{"formula": "cubic PbTe (111)/tetragonal BaS3 (101) junction", "xc": "r2SCAN+rVV10 with HSE06 band edges", "valence band offset (PbTe relative to BaS3) [eV]": 1.21, "conduction band offset (PbTe relative to BaS3) [eV]": -0.856}
{"formula": "trigonal SnS2 (0001)/cubic AlP (110) junction", "xc": "r2SCAN+rVV10 with HSE06 band edges", "valence band offset (SnS2 relative to AlP) [eV]": -0.637, "conduction band offset (SnS2 relative to AlP) [eV]": -0.619}
{"formula": "SiO2 (001) [I-42d]/cubic AlP (100) interface", "xc": "r2SCAN+rVV10", "shortest film–substrate distance [Å]": 1.72}
{"formula": "TiO2 (101) [I41/amd]/c-BN (110) junction", "xc": "r2SCAN+rVV10 with HSE06 band edges", "valence band offset (TiO2 relative to BN) [eV]": -1.82, "conduction band offset (TiO2 relative to BN) [eV]": -4.01}
{"formula": "Zr/InAs (100) stack", "xc": "r2SCAN", "interfacial energy σ [J m⁻²]": -1.51}
{"formula": "fluorite CaF2 (110)/orthorhombic CsO (011) junction", "xc": "r2SCAN+rVV10 with HSE06 band edges", "valence band offset (CaF2 relative to CsO) [eV]": -4.77, "conduction band offset (CaF2 relative to CsO) [eV]": 1.49}
{"formula": "β-Ga2O3/β-Al0.75In0.5Ga0.75O3 heterojunction, pseudomorphic on β-Ga2O3(−201)", "xc": "a dielectric-dependent hybrid + SOC", "remark": "this method failed a lab check: barrier for holes", "valence band offset (β-Ga2O3 relative to β-Al0.75In0.5Ga0.75O3) [eV]": -0.261}
{"formula": "cubic BaNbO3 (111)/rhombohedral GaF3 (0001) interface, fit 2", "xc": "r2SCAN+rVV10", "shortest film–substrate distance [Å]": 1.98, "interfacial dipole [eV]": -2.93}
{"formula": "MoSSe on ZrS2", "xc": "HSE06 with r2SCAN's spin-orbit shift", "computed Eg(ZrS2) [eV]": 1.98, "computed Eg(MoSSe) [eV]": 1.94}
{"formula": "Ta(110) on Ti2N(110) (anti-rutile structure)", "xc": "r2SCAN+rVV10", "work of separation [J m⁻²]": 3.87, "work of adhesion (limited to the metal's work of cohesion) [J m⁻²]": 3.87, "contact angle (CA) [°]": 69.3, "interfacial separation [Å]": 1.69}
{"formula": "rhombohedral Ni3Se2 (10-11)/cubic BaSnO3 (100) interface, fit 3", "xc": "r2SCAN+rVV10", "remark": "this method failed a lab check: work of separation", "work of separation [J m⁻²]": 0.826}
{"formula": "rock-salt LiF (100)/orthorhombic Sr3Sn2O7 (100) junction", "xc": "r2SCAN+rVV10 with HSE06 band edges", "valence band offset (LiF relative to Sr3Sn2O7) [eV]": -3.64, "conduction band offset (LiF relative to Sr3Sn2O7) [eV]": 4.07}
{"formula": "fluorite CaF2 (110)/tetragonal PbTiO3 (100) interface", "xc": "r2SCAN+rVV10", "work of separation [J m⁻²]": 1.36, "shortest film–substrate distance [Å]": 2.07, "interfacial dipole [eV]": -1.04}
{"formula": "trigonal Sb2Te (0001)/hexagonal Nb2AlC (0001) interface", "xc": "r2SCAN+rVV10", "work of separation [J m⁻²]": 2.09, "shortest film–substrate distance [Å]": 2.72, "contact potential difference Φ(Sb2Te) − Φ(Nb2AlC) [eV]": -0.739}
{"formula": "β-Al0.25In0.25Ga1.5O3/β-Al1.5In0.25Ga0.25O3 on β-Ga2O3(010)", "xc": "a dielectric-dependent hybrid + SOC", "conduction band offset (β-Al1.5In0.25Ga0.25O3 relative to β-Al0.25In0.25Ga1.5O3) [eV]": 0.958, "computed Eg(β-Al0.25In0.25Ga1.5O3) [eV]": 5.02, "computed Eg(β-Al1.5In0.25Ga0.25O3) [eV]": 6.18}
{"formula": "bcc Ta (100)/fcc Cu (100) interface, fit 3", "xc": "r2SCAN+rVV10", "work of separation [J m⁻²]": 3.45, "shortest film–substrate distance [Å]": 2.50, "contact potential difference Φ(Ta) − Φ(Cu) [eV]": -0.799}